Calculated properties

Formula	Symmetry	Case	Theory	Remark	Result
α-cristobalite SiO2(101) surface with a single-silanol density of 4.9 nm⁻²	-	reaction O-Hf(NEtMe)3* + AcOH → O-Hf(NEtMe)2(OAc)* + HNEtMe (co-reactant's ligand exchange; following O-H* + Hf(NEtMe)4 → O-Hf(NEtMe)3* + HNEtMe; the grafted Hf is bonded to one O and one OH of the surface), surface supercell of 1.63 nm²	r2SCAN+rVV10	not checked against measurements; other bonds change too	ΔE_rxn from the separated reactants to the separated products -1.97 eV; E(adsorbed products) − E(separated reactants), before desorption -1.71 eV
monoclinic InGaZnO4	P2/m	Ga-on-Zn antisite (GaZn), Ga and Zn ordered in rows, charge +1, atom: Ga with 5 O at 1.87 to 2.25 Å, part of the defect	r2SCAN ΔSCF	such values missed their lab check, which had only other elements	Ga 2p binding energy shift with respect to the pristine bulk 0.63 eV; initial-state Ga 2p binding-energy shift with respect to the pristine crystal 0.63 eV; screening contribution to the Ga 2p binding-energy shift with respect to the pristine crystal 0.00 eV
a-HfO2 (6.7 OH/nm²)	-	reaction C4H10O3P* + H2 → BuPO3H2 + H* at a full inhibitor layer of butylphosphonic acid (bound by BuPO3H2 + OH* → PC4H10O3* + H2O; 3.3 per nm²), 10 Pa gas pressure, 1.19 nm² cell	transition-state theory on rev-vdW-DF2//r2SCAN+rVV10	r2SCAN+rVV10 missed its lab check on layers' densities and losses; one patch of a glass that a learned potential made; the loss may only thin the layer	log10(net TOF / s⁻¹) at 150 °C, without competing reactions -31.0; log10(net TOF / s⁻¹) at 250 °C, without competing reactions -23.1; log10(net TOF / s⁻¹) at 350 °C, without competing reactions -17.7; log10(net TOF / s⁻¹) at 450 °C, without competing reactions -13.8
Si(111), with one H on each top Si atom	-	surface Si atom (bonded to 2 Si, and to F and N of the adsorbate; 0.5 Å above the adsorbate-free surface's top heavy atom) beside reacted NF3 (split into F2N (on Si) and F (on Si)), coverage 0.87 per nm²	r2SCAN ΔSCF on r2SCAN+rVV10 geometries	other products may be lower	BE(Si 2p3/2) relative to E_vac of the surface prior to adsorption (single-line experimental calibration) 105.73 eV; Si 2p3/2 binding energy shift relative to the substrate peak 1.74 eV; initial-state component of the Si 2p3/2 binding energy shift with respect to the substrate line 1.15 eV; final-state term of ΔEB(Si 2p3/2) relative to the substrate peak 0.59 eV
surface step SiHOC(CF3)(CHC(CF3)(O))* → SiOC(CF3)(CHC(CF3)(O))* + H* on the Ru(0001) surface	-	-	harmonic transition-state theory on RPBE//rev-vdW-DF2	-	lg(k_fwd/s⁻¹) at 200 °C 12.3; lg(k_fwd/s⁻¹) at 300 °C 12.5; lg(k_fwd/s⁻¹) at 400 °C 12.6; log10 of the reverse rate constant in s⁻¹ at 300 °C, per site at unit coverages 10.2
the bcc W(110) / about 10 Å of melt-quenched W2B / bcc W(110) junction	-	mean of 3 small samples, listed from the bottom up, close-packed rows parallel	r2SCAN + Landauer transport	this method missed its lab check on sharp joins of pure metals; a learned potential made the glass; the film has reacted with the leads	ASR (area-specific resistance) 3.03 fΩ m²
α-AlF3	R-3c	substitutional As impurity at the Al site (AsAl)	HSE06	-	nearest-neighbour As–F distance, charge state -2 1.83 Å; off-center displacement of As (charge state -2) 0.98 Å; nearest-neighbour As–F distance, charge state -3 1.87 Å; off-center displacement of As (charge state -3) 1.29 Å